Simulation summary

formula; space group; system; functional; remark; result; lab value
Ni2CuGe3; P63/mcm; (10-10) face; r2SCAN; -; work function 4.50 eV; -
RbScTe2; R-3m; -; HSE06; -; calculated band gap 1.59 eV; -
Ti14W4B4C17; R-3m; (01-15) face; r2SCAN; -; surface energy 3.38 J/m²; -
GdCu8Cd3GaGe3Te4Se12; Pm; -; r2SCAN+rVV10; the magnetic order is undecided; lead of parallel spins over the best other order -1 meV per magnetic atom; -
LiTi2B6; C2/m; -; PBEsol; -; "density 3.67 g/cm³; energy above competing phases 83 meV/atom; states at Fermi level 0.15 per eV per atom"; -
LaRh; P63/mmc; -; r2SCAN; -; formation energy -0.82 eV per atom; LaRh (Cmcm): formation enthalpy = -113 kJ/mol (298 K, high temperature calorimetry)
Zn2TiO4; I-42d; (1 1 0) face; HSE06, as a correction to r2SCAN+rVV10; about 1.4 eV less on a face of like energy; "ionisation energy by HSE06 9.43 eV; electron affinity by HSE06 4.41 eV"; -
ordered AlSb0.5As0.5; I-42d; -; HSE06; -; "calculated least direct gap 1.82 eV; calculated band gap with spin-orbit coupling 1.68 eV"; -
NiSeO3; Pnma; -; r2SCAN+U+rVV10; -; calculated band gap 3.40 eV; -
TiGeTe4; Cmc21; -; r2SCAN+D4; -; calculated band gap 0.36 eV; -
CaPt3Ti4O12; Im-3; -; HSE06; -; volume 10.5 Å³ per atom; -
BiFeO3; R-3; -; r2SCAN+U+rVV10; -; "density 7.10 g/cm³; energy above competing phases 96 meV/atom"; BiFeO3 (rhombohedral R3c): density = 8.33 g/cm³ (powder, X-ray density, XRD Rietveld)